Simulation summary

LDA run on Cl5Rb2Tl (No. 107) (remark: without LO-TO splitting) finished: highest-frequency Γ mode without LO–TO splitting = 281 cm-1
rigid-ion Morse (force field) run on Al4BaO8Sr (No. 162) (remark: without LO-TO splitting) finished: highest-frequency Γ mode without LO–TO splitting = 835 cm-1
MACE-MPA-0 (machine-learned potential) run on AsO8PSr2Zn (No. 160) (remark: without LO-TO splitting) finished: highest-frequency Γ mode without LO–TO splitting = 1063 cm-1
SOGGA run on La3RuSi (No. 221) (remark: without LO-TO splitting) finished: highest-frequency Γ mode without LO–TO splitting = 148 cm-1
PET-OMat-S (machine-learned potential) run on Ag3BrSe3Te (No. 160) (remark: without LO-TO splitting) finished: highest-frequency Γ mode without LO–TO splitting = 212 cm-1
GGA-PBEsol run on Ti5NbCu6 (Immm) (remark: without LO-TO splitting) finished: highest-frequency Γ mode without LO–TO splitting = 303 cm-1
LDA run on Ti2Rh2CoCuAl2 (P-4m2) (remark: without LO-TO splitting) finished: highest-frequency Γ mode without LO–TO splitting = 363 cm-1
PET-OMat-S (machine-learned potential) run on AgPd5AlGa (I4mm) (remark: without LO-TO splitting) finished: highest-frequency Γ mode without LO–TO splitting = 282 cm-1
GGA-PBEsol run on Al3GaP4 (No. 25), +0.75% (100) biaxial strain (remark: without LO-TO splitting) finished: highest-frequency Γ mode without LO–TO splitting = 435 cm-1
EAM (force field) run on Fe3Ni7PdPt (No. 47) (remark: without LO-TO splitting) finished: highest-frequency Γ mode without LO–TO splitting = 303 cm-1
rVV10 run on C14H8N2 (No. 4), 1.5 GPa (remark: doubtful: this method may have relaxed the cell to another structure than the given one; without LO-TO splitting) finished: highest-frequency Γ mode without LO–TO splitting = 3169 cm-1
GGA-PBEsol run on Al2PbS4 (No. 97) (remark: without LO-TO splitting) finished: highest-frequency Γ mode without LO–TO splitting = 498 cm-1
rVV10 run on C3H5NSe2 (No. 2) (remark: without LO-TO splitting) finished: highest-frequency Γ mode without LO–TO splitting = 3103 cm-1
MACE-MPA-0 (machine-learned potential) run on Al5TiW2 (No. 123) (remark: without LO-TO splitting) finished: highest-frequency Γ mode without LO–TO splitting = 309 cm-1
MACE-MPA-0 (machine-learned potential) run on HgPb3S5Sn (No. 160) (remark: without LO-TO splitting) finished: highest-frequency Γ mode without LO–TO splitting = 237 cm-1
rev-vdW-DF2 run on RbLiSe (P4/nmm) (remark: without LO-TO splitting) finished: highest-frequency Γ mode without LO–TO splitting = 370 cm-1
HSE run on Au4Hf (No. 87) (remark: without LO-TO splitting) finished: highest-frequency Γ mode without LO–TO splitting = 139 cm-1
SevenNet-l3i5 (machine-learned potential) run on CoNi2Ga (P4/mmm), -3% biaxial strain in the (001) plane (remark: without LO-TO splitting) finished: highest-frequency Γ mode without LO–TO splitting = 301 cm-1
GGA-PBEsol run on FLaS (No. 129), +1% (001) biaxial strain (remark: without LO-TO splitting) finished: highest-frequency Γ mode without LO–TO splitting = 334 cm-1
HSE06+D3(BJ) run on C10H2F4O2S (No. 2), 1 GPa (remark: without LO-TO splitting) finished: highest-frequency Γ mode without LO–TO splitting = 3310 cm-1
SevenNet-0 (machine-learned potential) run on Au3AgIn3Sn2 (C2221) (remark: without LO-TO splitting) finished: highest-frequency Γ mode without LO–TO splitting = 138 cm-1
GGA-PBEsol run on O4Pb2Ta (No. 139) (remark: without LO-TO splitting) finished: highest-frequency Γ mode without LO–TO splitting = 582 cm-1
PET-OMAD-S (machine-learned potential) run on AsCa4ClS2 (No. 139) (remark: without LO-TO splitting) finished: highest-frequency Γ mode without LO–TO splitting = 234 cm-1
MACE-MPA-0 (machine-learned potential) run on C3Ge3Ta5Zr (No. 156) (remark: without LO-TO splitting) finished: highest-frequency Γ mode without LO–TO splitting = 600 cm-1